[r²SCAN + Landauer transport] Σ5 (310)[001] symmetric tilt grain boundary in CsCl-type NiAl (remark: this method missed its lab check on pure metals' clean boundaries): specific resistance = 0.574 fΩ m², ⟨R⟩, average electron reflection probability = 36.5 %, areal Landauer conductance = 0.6355 ×10¹⁵ S/m²